DFT results

Formula & Space group & System & Method & Isotropic ¹¹B hyperfine coupling a [MHz] & Axial ¹¹B hyperfine coupling b (A∥ = a + 2b) [MHz] & Quadrupole coupling eQVzz/h of ¹¹B [MHz] & Net spin on the atom (in its Voronoi cell) [electrons] \\
\hline
BN & F-43m & C_B–S_N center, charge +1, spin 1/2, about C3v symmetry, nucleus: B with 3 N at 1.53 to 1.54 Å and 1 S at 1.77 Å, 3.08 Å from the atom with the most spin, mean of 3 alike & DD-PBE0 on HSE06 geometries & -6.57 & -0.47 & 0.65 & 0.007 \\